DFT results

Pd2Y5Er2Te2 (Imm2) by DFT (r2SCAN) → site moments without 4f moments (Er) 0.04 μB